With PBEsol, we obtain for the (11-20) surface of AlGaMgO4 (R3m) (4.7 Å film) a specific surface energy of 0.95 J/m^2. Calculations on Ag_Mg (site 2 of 3) in Mg7Li (P-6m2) (1 in 21) with r2SCAN+rVV10 yield a near-Fermi-level density of states (DOS, window half-width ≈ 0.4 eV) of 0.345 states/eV per atom. With LDA, we obtain for the (11-20) surface of Si3Ge2Sn (P3m1) (6.0 Å film, hydrogen-capped) an E_vac − E_CBM of 3.39 eV. Experiment gives bulk TiO2 (brookite, Pbca) a band gap of 3.2 eV (approximate). With HSE06, we obtain for the brookite titanium(IV) oxide (010) surface (13.9 Å film) a calculated lowest direct band-gap energy E_dir of 3.769 eV.